- amorphous phase of In-Ga-Zn-O with 1:3:2 cation stoichiometry, Ga atom (bonded to 5 O at 1.83 to 2.08 Å), defect-free, quenched sample 3: DFT (r2SCAN) (remark: such values missed their lab check; a learned potential made the glass) ⁷¹Ga QCC (C_Q) -24.6 MHz, EFG asymmetry parameter η 0.15
- gas-phase reaction GeH3(NH2) → GeH2 + NH3: ωB97M(2)//PBE0-D3(BJ) (remark: not checked against measurements) ΔH_298K for the reaction 148.5 kJ/mol
- RuAl in Pm-3m, substitutional Pd on the Ru site at the [001](110) unstable stacking fault: DFT (r2SCAN) (remark: not checked against measurements; the reference site may not be converged; this method probably overstates the magnetism; the straight path's top, though a path that relaxes sideways is lower) segregation energy at the site closest to the fault plane (negative = bound) 0.200 eV, E_seg at the most stable site near the fault, negative for binding -0.044 eV
- Cu in Fm-3m, Mg on Cu's site: RPBE (remark: the same calculation in PBEsol missed its lab check) triply degenerate eigenvalue of the elastic dipole tensor (> 0 for dilatation of the crystal) 4.6 eV
- pseudomorphic Pd/Al(100): DFT-PBEsol (remark: the same calculation in r2SCAN+rVV10 missed its lab check on wetting) energy per atom to add ML 1, referenced to strain-free bulk metal (negative if wetting) -1.04 eV, per-atom energy of added monolayer 2 with the unstrained bulk metal as zero 0.23 eV, per-atom energy of added monolayer 3 with the unstrained bulk metal as zero 0.08 eV, Δγ for the first monolayer, bulk-metal reference -2.07 J/m², first-layer binding energy per atom with respect to isolated gas-phase atoms (positive if bound) 5.49 eV, energy per atom to bury the first monolayer beneath the top substrate layer -0.42 eV
- phosphorus–silver neutral-atom pair in isolation, lowest electronic state found: scalar-relativistic r2SCAN energy of the highest occupied orbital at an internuclear distance of 2 Å -5.74 eV, energy of the highest occupied orbital at an internuclear distance of 2.2 Å -5.73 eV
- Cl on O's site in amorphous In-Ga-Zn oxide (In:Ga:Zn = 3:2:1), at an O site originally bonded to Ga at 1.84 Å, In at 2.08 Å, In at 2.11 Å: hybrid DFT (HSE06) (remark: a learned potential made the glass; not checked against measurements; one site in one model; the ion has left its site, so it's more like an interstitial near a neutral vacancy) charge-state transition level (+/-) under the CBM -1.13 eV
- P42/nmc-phase HfO2 whose cation sites are 6.25% Mg and whose O sites are 3.12% vacant, the vacancies compensating the dopant, clamped to the polar phase's (001) plane at +2% biaxial strain, in its own lowest orientation, one quasi-random Hf30Mg2O62 cell: r2SCAN+rVV10 (remark: the tetragonal cell is distorted, and is tetragonal only on average) density (ρ) 9.741 g/cc, effective IR-active phonon frequency 208 cm^-1
- amorphous InGaZnO4, O atom (bonded to 2 In and 2 Zn; 3.35 Å from the defect) at interstitial H (charge -1; as a hydroxyl; nearest metals Ga at 2.4 Å, Ga at 2.4 Å, Zn at 2.6 Å, Zn at 3.1 Å and Zn at 3.1 Å): DFT (r2SCAN) (remark: such values missed their lab check; a learned potential made the glass; metals trap two of the electrons, and in HSE06 such forms are almost never as stable as charge +1; includes a lasting rearrangement of the glass) ¹⁷O NMR quadrupolar coupling parameter C_Q -3.68 MHz, EFG asymmetry parameter η 0.82
- amorphous In-Zn-O with In:Zn = 1:3, In atom (bonded to 6 O at 2.13 to 2.25 Å), defect-free, quenched sample 1: r2SCAN with semicore states (remark: such values missed their lab check, which had only other elements; a learned potential made the glass) ¹¹⁵In C_Q -71 MHz
- bixbyite In2O3 in Ia-3, Ga on In's site, charge +1, spin 1/2, on the In site with 6 O at a mean 2.18 Å, about C1 symmetry, nucleus: In with 6 O at 2.11 to 2.26 Å, 4.81 Å from the atom with the most spin: r2SCAN on HSE06 geometries quadrupolar coupling constant C_Q of ¹¹⁵In -157 MHz, integrated spin magnetization in the atom's Voronoi volume 0.000 electrons
- Pbcn HfO2 with Si on 6.25% of the cation sublattice and 1.56% of the O sublattice vacant, uncompensated, stress-free, one quasi-random Hf30Si2O63 cell: DFT-PBEsol (remark: not checked against measurements) shortest lattice parameter of the pseudocubic cell 4.916 Å, intermediate-length cell edge in the pseudocubic setting 5.102 Å, long-axis lattice parameter of the pseudocubic cell 5.547 Å
- amorphous ZrO2/amorphous SiO2 heterostructure, O atom (bonded to 3 Zr at 2.04 to 2.13 Å; 5.3 Å into the amorphous ZrO2 from the interface) in a stack: hybrid DFT (HSE06) (remark: one small model of the interface) q_IAO(O) in the ground state -0.79 e
- MoSi2(101) slab in I4/mmm, outer planes as cut: Si/Mo/Si/Si at depths of 0.0/1.0/2.0/3.0 Å, axes: 3.2 × 3.2 × 7.9 Å: r2SCAN+rVV10//rev-vdW-DF2 (remark: not checked against measurements) workfunction 5.13 eV [experimental value: MoSi2 (I4/mmm): work function = 4.5 eV (approximate mid-value of reported values)]
- Si(100)-(2×1), with one H on each dimer atom, reaction Si-H* + HfCpCl3 → Si-Cl* + HfH(C5H5)Cl2 (HfCpCl3 = trichloro(cyclopentadienyl)hafnium), 1.18 nm² cell: rev-vdW-DF2//r2SCAN+rVV10 (remark: not checked against measurements) ΔE_rxn (separated reactants → adsorbed products) 0.47 eV, reaction energy from the separated reactants to the separated products 1.00 eV, by-product desorption energy 0.53 eV
- abstraction reaction PtF6 + H → PtF5 + HF in the gas phase: r2SCAN-D4//ωB97X-D3(BJ) (remark: the same calculation in ωB97M-V missed its lab check on transition metals' reaction enthalpies; strong spin-orbit coupling is left out) 298 K reaction enthalpy -293.0 kJ/mol
- β-Ga2O3 (C2/m) with 5.56% Br occupancy of the O sublattice (N_Br = 3.2×10²¹ cm⁻³), periodic array of neutral dopants, site beside 3 Ga (1 of them tetrahedral), at the undoped r2SCAN lattice, no spin-orbit coupling: TASK on r2SCAN geometries (remark: not checked against measurements; forms that distort the whole host were lower) E_F − E_CBM 1.637 eV
- tetragonal (P42/nmc) HfO2 with Al on 6.25% of the cation sites and compensating vacancies on 1.56% of the O sites, clamped to the polar phase's (111) plane at +3% biaxial strain, in its own lowest orientation, one quasi-random Hf30Al2O63 cell: r2SCAN+rVV10 (remark: this method missed its lab check; the tetragonal cell is distorted, and is tetragonal only on average) energy relative to the monoclinic film 39.2 meV per formula unit
- SiH3 on Rh(211): optB88-vdW//rev-vdW-DF2 (remark: the same calculation in rev-vdW-DF2 missed its lab check; a bond is so stretched that an adsorbate may be little more than its pieces; some starts fell apart, so it may be short-lived) ΔE_form (ref. SiH4(g) and H2(g)) -2.31 eV
- the gas-phase dissociative electron attachment e⁻ + TaCl3I → TaCl3⁻ + I: r2SCAN-D4//ωB97X-D3(BJ) (remark: not checked against measurements; a ground state's spin is unsure) E_th (thermochemical, 0 K) 1.71 eV
- bare Mo(110), reaction Mo(NMe2)4 → Mo(NMe2)3* + NMe2* (Mo(NMe2)4 = tetrakis(dimethylamido)molybdenum) at a full inhibitor layer of aniline (bound by aniline → C6H6N* + ½ H2; 2.6 per nm²), 1.54 nm² cell, gas at 10 Pa: transition-state theory on optB88-vdW//r2SCAN+rVV10 (remark: not checked against measurements; a structure isn't fully relaxed; from a constrained structure, not a true saddle; the final products' energy is unknown; with estimated vibrations) lg(r_net / s⁻¹) per site, competing pathways excluded, T = 150 °C -44.9, lg(r_net / s⁻¹) per site, competing pathways excluded, T = 250 °C -37.4, lg(r_net / s⁻¹) per site, competing pathways excluded, T = 350 °C -32.2
- non-crystalline Si3N4 with 4.3 surface NH2 and 4.3 surface NH per square nanometer, reaction N-H* + Hf(NMe2)4 → N-Hf(NMe2)3* + HNMe2 (Hf(NMe2)4 = tetrakis(dimethylamido)hafnium) at a full inhibitor layer of butanoic acid (bound by nPrCOOH + NH2* → C4H7O2* + NH3; 4.3 per nm²), 1.16 nm² cell: rev-vdW-DF2//r2SCAN+rVV10 (remark: not checked against measurements; from a constrained structure, not a true saddle; its edge-sharing tetrahedra may be unusually reactive; one patch of a glass that a learned potential made; the slab has a lower form) ΔE‡ relative to the separated reactants 4.54 eV, barrier height measured from the adsorbed state 5.22 eV, ΔE_TS = E_TS(with inhibitor) − E_TS(without inhibitor), best site on each surface 5.17 eV
- gas-phase ion-pair formation e⁻ + Al(EtCp)Me2 → AlMe2⁺ + EtCp⁻ + e⁻: ωB97M-V//ωB97X-D3(BJ) (remark: not checked against measurements) E_th (thermochemical, 0 K) 7.82 eV
- gas-phase reaction Al(N(CH3)2)2(iPr-amd) → Al(CH3CH(CH3)NC(CH3)NCHCH3)(N(CH3)2)2 + CH3, iPr-amd: N,N'-diisopropylacetamidinate: rev-vdW-DF2//PBE0-D3(BJ) (remark: not checked against measurements) ΔH_298K of reaction 301.3 kJ/mol